First-principles data

- CuMn₂NbO₆ (space group R3, rhombohedral): PBEsol+U net moment 0.20 μB/atom
- Ru₂FeAl (space group Fm3̄m, cubic), +1.6% (110) biaxial strain: TM (remark: not the ground state) density of states within about 0.2 eV of the Fermi level 0.678 states/eV per atom, mean Fermi velocity 3.144 10⁵ m/s, spin polarisation near the Fermi level 72.23 %, largest spin moment on one atom 2.708 μB
- Cs₄BeAs₂ (space group R3̄m, rhombohedral): DFT-PBEsol hole mass (harmonic mean over directions) 1.059 m_e
- Sn5S2Se2Te (space group R3m), +1.6% biaxial strain in the (10-10) plane, other dimensions held: WC computed smallest direct gap 0.392 eV
- CaMg₂Hf₉P₃ (space group P3̄m1, trigonal): MACE-MPA-0 (machine-learned potential) elastic constant C44 71.26 GPa, Poisson's ratio (Hill average) 0.313, longitudinal speed of sound in a polycrystal 4.356 km/s, transverse speed of sound in a polycrystal 2.272 km/s, elastic Debye temperature 267.0 K
- LiPdAu3C6N6 (space group P312): DFT-r2SCAN energy of formation 0.29 eV/atom
- Ta6IrRh (space group Pm-3): AM05 volume 16.6 Å³/atom
- YO₂ (space group C2/m, monoclinic): HSE12s computed band gap 6.21 eV
- GaAl₄N₂P₃ (space group R3m, rhombohedral), +1.6% (101̄0) biaxial strain: DFT-r2SCAN energy relative to the unstrained cell 5.616 meV/atom, mean in-plane stress, positive in tension 3.484 GPa
- TiCu₂Zn (space group P4/mmm, tetragonal), using the MnCu₂Zn cell parameters: DFT-r2SCAN density of states within about 0.4 eV of the Fermi level 0.682 states/eV per atom
- Sn₂WMoS₈ (space group P3m1, trigonal): r2SCAN+D3(BJ) computed band gap 0.00 eV
- ordered Hf₀.₂₅Ti₀.₇₅O₂ (space group Immm, orthorhombic), +1.6% strain applied along the [100] axis: DFT-HSE06 mean electron mass 1.02 m_e
- BaAgNiAl₅ (space group C2/c, monoclinic): DFT-PBEsol density of states within about 0.4 eV of the Fermi level 0.324 states/eV per atom, energy relative to the Imm2 order -7.707 meV/atom
- CeNi₂In (space group Fm3̄m, cubic): SevenNet-0 (machine-learned potential) bulk modulus 99 GPa
- CrCu₇ (space group Fm3̄m, cubic): MACE-MPA-0 (machine-learned potential) (remark: without LO-TO splitting) top optical phonon 257 cm-1
- HfV₂SnS₈ (space group P2/m, monoclinic), NM calculation: HSE06+D3(BJ) computed band gap 0.00 eV
- B2 AgSc: DFT-r2SCAN (remark: without LO-TO splitting) top optical phonon 166 cm-1
- NbV₄Rh (space group F4̄3m, cubic), -3% strain applied along the [001] axis: DFT-r2SCAN computed band gap 0.00 eV
- ordered Hf₀.₅Zr₀.₅O₃ (space group Pm, monoclinic): rev-vdW-DF2 volume 11.6 Å³/atom
- Ta₄Os (space group I4/m, tetragonal): PET-OMat-S (machine-learned potential) (remark: without LO-TO splitting) top optical phonon 195 cm-1
- Co₃Zn (space group R3̄m, rhombohedral): DFT (LDA) volume 10.5 Å³/atom
- BaCa₂Cu₂Si₂ (space group R3̄m, rhombohedral): optPBE-vdW density of states within about 0.2 eV of the Fermi level 0.633 states/eV per atom
- La3Y2ScO9 (space group P3m1): DFT-PBEsol computed smallest direct gap 3.295 eV
- CuNbSe₃ (space group R3̄, rhombohedral): MACE-MPA-0 (machine-learned potential) elastic constant C11 43.65 GPa, elastic constant C12 84.39 GPa, elastic constant C13 46.96 GPa, elastic constant C33 101.3 GPa, elastic constant C44 -0.82 GPa
- FeNi (space group Pmma, orthorhombic), using the FePd cell parameters: DFT (LDA) orbital moment of the most magnetic element 0.092 μB
- Sc₆WO₁₂ (space group R3̄, rhombohedral): M11 computed smallest direct gap 10.32 eV
- SrLaN (space group P4/nmm): SevenNet-0 (machine-learned potential) (remark: doubtful: it relaxed to a cell whose proportions differ from the given one's by over 8%) elastic constant C11 36.63 GPa, elastic constant C12 56.22 GPa, elastic constant C13 16.06 GPa, elastic constant C33 21.01 GPa, elastic constant C44 12.04 GPa
- C7H11NO5 (space group P-1), +2% uniaxial strain along [010], other dimensions held: RS-DDH computed band gap 5.59 eV
- Pb₄S₂SeTe (space group R3m, rhombohedral): DFT-r2SCAN volume 29.2 Å³/atom
- AsOF (space group P2₁, monoclinic), relaxed from P21: PBEsol+D3(BJ) bulk modulus 23 GPa
- Ag₂PF₈ (space group C2/m, monoclinic): r2SCAN+D3(BJ) energy of formation -2.09 eV/atom
- PbGe₃Te₄ (space group Cm, monoclinic): r2SCANh computed band gap 1.09 eV